- reaction Ir(cod)(Cp)* + O* → Ir(Cp)* + cyclo[CH(O)CH2CH2CHCHCH2CH2CH]* on Ir(100), cod: 1,5-cyclooctadiene: optB88-vdW//rev-vdW-DF2 (remark: this method puts whole depositions too far uphill) reaction energy (each species adsorbed separately) -2.72 eV
- amorphous organosilicate dielectric (SiCOH) with a CH₂ bridge fraction of 0.25 (model composition Si₃₂C₁₆O₄₈H₃₂), reaction Si-C + H2S → Si-SH + H-C of one molecule with one Si-C bond, mean over 3 typical bonds: r2SCAN on r2SCAN+rVV10 geometries (remark: the same calculation in r2SCAN+rVV10 missed its lab check on reaction energies; the glass is a bond-switching model) reaction energy (from the free gas and the empty glass, negative if favourable) 0.83 eV
- bare MgO(100), ligand transfer O* + TaF5 → O-TaF4* + F*, which hands F to a top Mg atom (originally bonded to 5 O), 1.41 nm² cell: rev-vdW-DF2//r2SCAN+rVV10 (remark: not checked against measurements; a halogen has also taken the site of a surface O) reaction energy (from the separated reactants to the product, at the best site found) -3.40 eV
- a-SiOCN (11 at.% H, Si₄₀O₄₀N₁₈C₁₀H₁₄ supercell), reaction Si-C + HCl → Si-Cl + H-C of one molecule with one Si-C bond, lowest found in a search over such bonds: r2SCAN on r2SCAN+rVV10 geometries (remark: the same calculation in r2SCAN+rVV10 missed its lab check on reaction energies; the glass is a bond-switching model) reaction energy (from the free gas and the empty glass, negative if favourable) -2.50 eV
- CH₃OH* → CH₃O* + H* on Ru(0001) precovered with 2.0 CH₂CHCHCH₂/nm², 1.02 nm² cell: r2SCAN+rVV10//rev-vdW-DF2 (remark: not checked against measurements) reaction energy (each species adsorbed separately) -0.65 eV
- reaction Ni(tmeda)(CH3)Cl* → Ni(tmeda)Cl* + CH3* on Al-terminated NiAl(100), tmeda: tetramethylethylenediamine: rev-vdW-DF2 (remark: this method puts whole depositions too far uphill; a bond is so stretched that an adsorbate may be little more than its pieces) reaction energy (each species adsorbed separately) -1.35 eV
- Al(acac)I2* → AlI₂* + acac* step on the aluminum-terminated Ni₂Al₃(101̄1) surface, acac: acetylacetonate: r2SCAN+rVV10//rev-vdW-DF2 (remark: this method puts whole depositions too far uphill) reaction energy (each species adsorbed separately) 0.28 eV
- elementary step AlH* → Al* + H* on Al/Ru-terminated RuAl(110): optB88-vdW//rev-vdW-DF2 (remark: this method puts whole depositions too far uphill) reaction energy (each species adsorbed separately) -0.23 eV